Computed values

Within DFT-PBEsol, WGeSi (space group I4mm) (-2% biaxial strain in the (001) plane) is found to have an average volume per atom of 13.7 Å3/atom.
A two-dimensional structure of CdO was studied in SevenNet-0 (machine-learned potential), where its maximum phonon frequency at Γ (simulation cell) equals 427.7 1/cm.
tetragonal Hf2Au (space group I4/mmm, no. 139) (+3% biaxial strain in the (001) plane) was studied in DFT-PBE, where its calculated energy band gap equals 0.00 eV.
Within DFT-PBE, rhombohedral BaTi2HfO6 (space group R32, no. 155) is found to have an electronic density of states near the Fermi level (within about 0.2 eV) of 0.381 states/eV per atom, a spin polarization near the Fermi level of 48.13 % and a maximum site-projected spin moment of 0.567 μ_B.